{"formula": "monoclinic La₃Ni₄In₇", "sg": "C2/m", "xc": "r²SCAN", "interband part of Im ε(ω) at a photon energy of 3 eV": 12, "interband part of Im ε(ω) at a photon energy of 5 eV": 6.9}
{"formula": "tetragonal BaAg₃Au", "sg": "I4mm", "xc": "r²SCAN", "interband part of Im ε(ω) at a photon energy of 0.5 eV": 24, "interband part of Im ε(ω) at a photon energy of 0.75 eV": 45, "interband part of Im ε(ω) at a photon energy of 1 eV": 48, "interband part of Im ε(ω) at a photon energy of 1.25 eV": 27, "interband part of Im ε(ω) at a photon energy of 1.5 eV": 14, "interband part of Im ε(ω) at a photon energy of 2 eV": 9.1}
{"formula": "monoclinic BaBi₂", "sg": "C2/m", "xc": "r2SCAN+rVV10", "interband part of Im ε(ω) at a photon energy of 0.5 eV": 36, "interband part of Im ε(ω) at a photon energy of 0.75 eV": 27, "interband part of Im ε(ω) at a photon energy of 1 eV": 24, "interband part of Im ε(ω) at a photon energy of 1.25 eV": 17, "interband part of Im ε(ω) at a photon energy of 1.5 eV": 14, "interband part of Im ε(ω) at a photon energy of 2 eV": 14}
{"formula": "SrNiIn5", "sg": "P4/mmm", "xc": "r²SCAN", "interband part of Im ε(ω) at a photon energy of 3 eV": 9.9, "interband part of Im ε(ω) at a photon energy of 5 eV": 4.3}
{"formula": "monoclinic Ca₂PaIr₂", "sg": "C2/c", "xc": "r²SCAN", "interband part of Im ε(ω) at a photon energy of 3 eV": 16, "interband part of Im ε(ω) at a photon energy of 5 eV": 7.9}
{"formula": "monoclinic Ca₂Mg₃Cu₄", "sg": "C2/m", "xc": "r²SCAN", "interband part of Im ε(ω) at a photon energy of 3 eV": 5.6, "interband part of Im ε(ω) at a photon energy of 5 eV": 3.4}
{"formula": "Zr2CuSb", "sg": "P21/m", "xc": "r²SCAN", "interband part of Im ε(ω) at a photon energy of 3 eV": 13, "interband part of Im ε(ω) at a photon energy of 5 eV": 10}
{"formula": "orthorhombic LaYNi₂", "sg": "Pmc2₁", "xc": "r²SCAN", "interband part of Im ε(ω) at a photon energy of 3 eV": 13, "interband part of Im ε(ω) at a photon energy of 5 eV": 5.9}
{"formula": "monoclinic CaPt₂SnSb", "sg": "P2₁/m", "xc": "r²SCAN", "interband part of Im ε(ω) at a photon energy of 0.5 eV": 47, "interband part of Im ε(ω) at a photon energy of 0.75 eV": 31, "interband part of Im ε(ω) at a photon energy of 1 eV": 26, "interband part of Im ε(ω) at a photon energy of 1.25 eV": 22, "interband part of Im ε(ω) at a photon energy of 1.5 eV": 18, "interband part of Im ε(ω) at a photon energy of 2 eV": 13}
{"formula": "tetragonal CmSiO₄", "sg": "I4₁/amd", "xc": "r²SCAN", "interband part of Im ε(ω) at a photon energy of 3 eV": 0.33, "interband part of Im ε(ω) at a photon energy of 5 eV": 1.1}
{"formula": "orthorhombic ScRuCuZn", "sg": "Pmmm", "xc": "r²SCAN", "interband part of Im ε(ω) at a photon energy of 3 eV": 18, "interband part of Im ε(ω) at a photon energy of 5 eV": 8.1}
{"formula": "CaPdGaGe2", "sg": "I4mm", "xc": "r²SCAN", "interband part of Im ε(ω) at a photon energy of 0.5 eV": 147, "interband part of Im ε(ω) at a photon energy of 0.75 eV": 93, "interband part of Im ε(ω) at a photon energy of 1 eV": 57, "interband part of Im ε(ω) at a photon energy of 1.25 eV": 30, "interband part of Im ε(ω) at a photon energy of 1.5 eV": 18, "interband part of Im ε(ω) at a photon energy of 2 eV": 9.1}